BaMgS2 [P2_1/c] by r2SCAN+rVV10 => field gradient Vzz (Ba) -4.48 ×10²¹ V/m², field gradient's asymmetry (Ba) 0.76, quadrupole coupling size (Ba) 25.6 MHz, highest NQR line (Ba) 14.0 MHz, field gradient Vzz (Mg) -1.02 ×10²¹ V/m², field gradient's asymmetry (Mg) 0.55
Sc6Ir5Pt [Cmmm] by r²SCAN => magnetisation 0.015 T, spin polarisation at Fermi level 23 %
NaLi2TlCl6 [R3] by r²SCAN => field gradient Vzz (Na) 0.21 ×10²¹ V/m², field gradient's asymmetry (Na) 0.00, quadrupole coupling size (Na) 0.523 MHz, highest NQR line (Na) 0.261 MHz, field gradient Vzz (Tl) 1.18 ×10²¹ V/m², field gradient's asymmetry (Tl) 0.00
MgAg2Zn [I-4m2] by r²SCAN => mean Bader charge (Mg) 1.57 e, mean Bader charge (Ag) -0.73 e, mean Bader charge (Zn) -0.11 e